Pt2GaAl3 (Pn-3m) by r²SCAN+rVV10 => magnetic moment 0.00 μB/atom
Cu(AsF6)F (Imma) by r2SCAN => magnetic moment 0.00 μB/atom
CdPtF6 (R-3) by r2SCAN => magnetic moment 0.00 μB/atom
NaCaSb (P4/nmm) by r2SCAN => magnetic moment 0.00 μB/atom
PbBr2 (Pnnm) by optB86b-vdW => magnetic moment 0.00 μB/atom
SbOF (P21/c) by r²SCAN+D4 => magnetic moment 0.00 μB/atom
CsCl-type PdCu by r2SCAN => magnetic moment 0.00 μB/atom
InGaO3 II by r²SCAN+rVV10 => magnetic moment 0.00 μB/atom